First-principles data

formula, system, functional, remark, result
wurtzite GaN with Lu on 8.33% of the cation sites, "(0001) film at +2% biaxial strain, one quasi-random Ga44Lu4N48 cell, uniform polarization reversal through the layered hexagonal structure", PBEsol, not checked against measurements, "switching barrier 396.9 meV per formula unit; energy of the reversed state relative to the start, with the dopants left in place 0.1 meV per formula unit; spontaneous polarization (half the charge switched along c) 120.5 μC/cm²"
La-doped wurtzite GaN with La on 4.17% of cation sites, "stress-free, one Ga₄₆La₂N₄₈ SQS, most favourable unconstrained ferroelectric reversal path identified in a cell of 48 f.u.", r2SCAN, not checked against measurements, switching barrier 100.9 meV per formula unit
Mg-Mo co-doped wurtzite AlN with 25% Mg and 8.33% Mo on the cation sites, "stress-free, one Al₃₂Mg₁₂Mo₄N₄₈ SQS, most favourable unconstrained ferroelectric reversal path identified in a cell of 48 f.u.", HSE06 on r2SCAN+rVV10 geometries, not checked against measurements; may be too low, switching barrier 73.8 meV per formula unit
B-doped wurtzite GaN with B on 12.5% of cation sites, "stress-free, one Ga₄₂B₆N₄₈ SQS, most favourable unconstrained ferroelectric reversal path identified in a cell of 48 f.u.", r2SCAN+rVV10, not checked against measurements, switching barrier 111.8 meV per formula unit
polar orthorhombic (Pca21) ZrO2 with Ba on 3.12% of the cation sites and compensating vacancies on 1.56% of the O sites, "(001) film at +2% biaxial strain, one quasi-random Zr31BaO63 cell, uniform polarization reversal through the tetragonal structure", r2SCAN+rVV10, "not checked against measurements; the tetragonal structure is no minimum here, so the path may pass by others", "switching barrier 38.7 meV per formula unit; energy of the reversed state relative to the start, with the dopants left in place 36.3 meV per formula unit; spontaneous polarization (half the charge switched along c) 39.0 μC/cm²"
polar orthorhombic (Pca21) Hf0.5Zr0.5O2 with Sc on 6.25% of the cation sites and compensating vacancies on 1.56% of the O sites, "(001) film at +2% biaxial strain, one quasi-random Hf15Zr15Sc2O63 cell, uniform polarization reversal with the polar and spacer layers swapping roles", HSE06 on r2SCAN+rVV10 geometries, "not checked against measurements; the path passes a structure below both polar states; may be too low, as this method's own top may lie elsewhere", switching barrier 10.3 meV per formula unit
Ga-doped wurtzite Al₀.₆₇Sc₀.₃₃N with Ga on 16.7% of cation sites, "(0001)-oriented film at +2% biaxial strain, single Al₂₄Sc₁₆Ga₈N₄₈ special quasirandom structure, lowest unconstrained polarization-switching path found for 48 formula units", r2SCAN, not checked against measurements, switching barrier 61.3 meV per formula unit
Yb-doped polar orthorhombic HfO₂ (Pca2₁) with Yb on 12.5% of cation sites and charge-compensating vacancies on 3.12% of O sites, "unstressed, a single quasi-random Hf₂₈Yb₄O₆₂ supercell, uniform P reversal in which polar and spacer layers trade places", LDA, not checked against measurements, "switching barrier 46.9 meV per formula unit; energy of the reversed state relative to the start, with the dopants left in place 41.0 meV per formula unit; spontaneous polarization (half the charge switched along c) 44.3 μC/cm²"
B-doped wurtzite GaN with B on 8.33% of cation sites, "cell relaxed to zero stress, single Ga₄₄B₄N₄₈ SQS, all units switched together via the layered hexagonal phase", r2SCAN, not checked against measurements, "switching barrier 433.1 meV per formula unit; energy of the reversed state relative to the start, with the dopants left in place -0.1 meV per formula unit"
"HfO₂:(Ta,N) in the polar Pca2₁ phase, 6.25% cation-site Ta and 3.12% anion-site N", "cell relaxed to zero stress, single Hf₃₀Ta₂O₆₂N₂ SQS, all units switched together through Pbcm, oxygen penetrating the cation planes", LDA, not checked against measurements, "switching barrier 164.7 meV per formula unit; energy of the reversed state relative to the start, with the dopants left in place 3.7 meV per formula unit; spontaneous polarization (half the charge switched along c) 67.3 μC/cm²"
Ga-doped polar orthorhombic ZrO₂ (Pca2₁) with Ga on 6.25% of cation sites and charge-compensating vacancies on 1.56% of O sites, "cell relaxed to zero stress, single Zr₃₀Ga₂O₆₃ SQS, all units switched together through Pbcm, oxygen penetrating the cation planes", r2SCAN, not checked against measurements, "switching barrier 137.4 meV per formula unit; energy of the reversed state relative to the start, with the dopants left in place 9.4 meV per formula unit; spontaneous polarization (half the charge switched along c) 73.2 μC/cm²"
polar orthorhombic (Pca21) ZrO2 with In on 12.5% of the cation sites and Ta on 12.5% of the cation sites, "stress-free, one quasi-random Zr24In4Ta4O64 cell, uniform polarization reversal with the polar and spacer layers swapping roles", HSE06 on r2SCAN+rVV10 geometries, "not checked against measurements; may be too low, as this method's own top may lie elsewhere; another path to the same state is lower", switching barrier 20.6 meV per formula unit